When a MgGeN2(010)/La2Si2O7(011) junction is calculated with r²SCAN+rVV10 with HSE06 band edges, the valence offset (film less substrate) is 1.36 eV and the conduction offset (film less substrate) is -1.43 eV.
When a Xe(110)/cubic CdSe(110) junction is calculated with r²SCAN+rVV10 with HSE06 band edges, the valence offset (film less substrate) is -2.30 eV and the conduction offset (film less substrate) is 3.28 eV.
We ran r²SCAN+rVV10 with HSE06 band edges on F-43m AlSb(110) on R-3m RbHoSe2(10-14) (remark: 4f levels left out) and found that its valence offset (film less substrate) is 1.17 eV and its conduction offset (film less substrate) is 0.164 eV.
When a KMgF3(100)/SiS2(010) junction is calculated with r²SCAN+rVV10 with HSE06 band edges, the valence offset (film less substrate) is -1.79 eV and the conduction offset (film less substrate) is 4.13 eV.
When Fm-3m BaF2(110) on I4/mmm Ba2ZrO4(001), fit 2 is calculated with r²SCAN+rVV10 with HSE06 band edges, the valence offset (film less substrate) is -3.35 eV and the conduction offset (film less substrate) is 0.877 eV.
We ran r²SCAN+rVV10 with HSE06 band edges on a NiBr2(0001)/SbI3(0001) junction and found that its valence offset (film less substrate) is -0.998 eV and its conduction offset (film less substrate) is 0.0944 eV.
We ran r²SCAN+rVV10 with HSE06 band edges on R-3c AlF3(10-14) on F-43m AlAs(110) and found that its valence offset (film less substrate) is -7.02 eV and its conduction offset (film less substrate) is 1.75 eV.
We ran r²SCAN+rVV10 with HSE06 band edges on a MgO(100)/TiCoSb(100) junction and found that its valence offset (film less substrate) is -2.48 eV and its conduction offset (film less substrate) is 2.81 eV.